Computed values

RaNa4P2 (R-3m), -3% uniaxial deformation along [1-100], cell otherwise fixed; PET-MAD-S 1.6+D3(BJ) (machine-learned potential); energy relative to the unstrained structure: 5.392 meV/atom; uniaxial stress (tension positive): -2.350 GPa
AuKC2 (P42/mmc), under biaxial strain of +2.4% in the (001) plane; r2SCAN meta-GGA; energy relative to the unstrained structure: 18.60 meV/atom; ⟨σ_∥⟩ (tension positive): 4.779 GPa
Cu2BeSiS4 (I-42m), (100) biaxial strain, ε_∥ = +3%, ε_⊥ = 0; DFT (PBEsol); energy relative to the unstrained structure: 18.26 meV/atom; ⟨σ_∥⟩ (tension positive): 5.609 GPa
Al2GaN3 (I4/mmm), under biaxial strain of -0.8% in the (001) plane; r2SCAN meta-GGA; energy relative to the unstrained structure: 1.657 meV/atom; ⟨σ_∥⟩ (tension positive): -3.842 GPa
FeSi-type cobalt monosilicide, +2.4% [110] uniaxial strain; HSE12s; energy relative to the unstrained structure: 5.325 meV/atom; uniaxial stress (tension positive): 7.306 GPa
Pt3TeS5 (Cm), -3% [010] uniaxial strain; HSE06+D3(BJ); energy relative to the unstrained structure: 8.712 meV/atom; uniaxial stress (tension positive): -4.970 GPa
AlGa4PAs4 (R3m), under biaxial strain of -2.25% in the (0001) plane; DFT (PBEsol); energy relative to the unstrained structure: 12.20 meV/atom; ⟨σ_∥⟩ (tension positive): -4.056 GPa
Ga6In2Se7S (P3m1), (0001) biaxial strain, ε_∥ = +1%, ε_⊥ = 0; rVV10; energy relative to the unstrained structure: 1.599 meV/atom; ⟨σ_∥⟩ (tension positive): 0.934 GPa
L12 Pd3Sn (Pm-3m), +0.75% biaxial strain in the (111) plane; r2SCAN meta-GGA; energy relative to the unstrained structure: 1.508 meV/atom; ⟨σ_∥⟩ (tension positive): 1.973 GPa
low-pressure magnesium boron nitride, +3% uniaxial deformation along [1-100], cell otherwise fixed; DFT (PBEsol); energy relative to the unstrained structure: 5.272 meV/atom; uniaxial stress (tension positive): 4.472 GPa
As2Se3 (arsenic triselenide) (R-3m), under biaxial strain of +1.2% in the (0001) plane; rev-vdW-DF2; energy relative to the unstrained structure: 2.171 meV/atom; ⟨σ_∥⟩ (tension positive): 1.274 GPa
Be3N2 (beryllium nitride) (P63/mmc), under biaxial strain of +1.2% in the (0001) plane; DFT (PBEsol); energy relative to the unstrained structure: 3.437 meV/atom; ⟨σ_∥⟩ (tension positive): 6.613 GPa
Ir3Cu (Cmmm), -2.4% [100] uniaxial strain; PET-OMat-S (machine-learned potential); energy relative to the unstrained structure: 8.018 meV/atom; uniaxial stress (tension positive): -7.910 GPa
AgAlS2 (R-3m), +2% biaxial strain in the (0001) plane, other dimensions held; PET-OMat-S (machine-learned potential); energy relative to the unstrained structure: 6.529 meV/atom; ⟨σ_∥⟩ (tension positive): 2.428 GPa
ordered Zr0.5Ti0.5Te2 (P2/m), -3% uniaxial deformation along [001], cell otherwise fixed; optB88-vdW; energy relative to the unstrained structure: 7.036 meV/atom; uniaxial stress (tension positive): -2.592 GPa
Zn3MgS3Se (Amm2), under biaxial strain of -3% in the (001) plane; DFT (PBEsol); energy relative to the unstrained structure: 9.483 meV/atom; ⟨σ_∥⟩ (tension positive): -2.496 GPa
Mg4CsPAs2 (P4/mmm), under biaxial strain of +1% in the (100) plane; DFT (PBEsol); energy relative to the unstrained structure: 1.084 meV/atom; ⟨σ_∥⟩ (tension positive): 0.665 GPa
Ga2NAs (P3m1), under biaxial strain of +1.5% in the (11-20) plane; SevenNet-0 (machine-learned potential); energy relative to the unstrained structure: 1.640 meV/atom; ⟨σ_∥⟩ (tension positive): 0.951 GPa
MgMoN2 (P63/mmc), +2.4% biaxial strain in the (11-20) plane; PET-OMat-S (machine-learned potential); energy relative to the unstrained structure: 17.32 meV/atom; ⟨σ_∥⟩ (tension positive): 11.61 GPa
cubic boron nitride, under biaxial strain of +0.5% in the (111) plane; BLYP+D3(BJ); energy relative to the unstrained structure: 0.994 meV/atom; ⟨σ_∥⟩ (tension positive): 5.211 GPa
MgCdSSe (P3m1), -1% biaxial strain in the (0001) plane; DFT-LDA; energy relative to the unstrained structure: 1.478 meV/atom; ⟨σ_∥⟩ (tension positive): -0.933 GPa
Si2CN4 (Aea2), +0.5% biaxial strain in the (001) plane; r2SCAN meta-GGA; energy relative to the unstrained structure: 0.880 meV/atom; ⟨σ_∥⟩ (tension positive): 2.133 GPa
BAl2N3 (Cc), (100) biaxial strain, ε_∥ = +2%, ε_⊥ = 0; r2SCAN meta-GGA; energy relative to the unstrained structure: 13.14 meV/atom; ⟨σ_∥⟩ (tension positive): 11.43 GPa
B3 aluminum arsenide, under biaxial strain of +1.5% in the (001) plane; PET-OMat-S (machine-learned potential); energy relative to the unstrained structure: 3.351 meV/atom; ⟨σ_∥⟩ (tension positive): 1.526 GPa